{"compound": "monoclinic ZrO2", "space_group": "P21/c", "system": "Au on Zr's site, charge +2, spin 1/2, about C1 symmetry, nucleus: O with 3 Zr at 2.07 to 2.13 Å, 2.66 Å from the atom with the most spin", "method": "DD-PBE0 on HSE06 geometries", "remark": "the sign means little, as η is near 1", "quadrupole coupling eQVzz/h of ¹⁷O [MHz]": -0.68}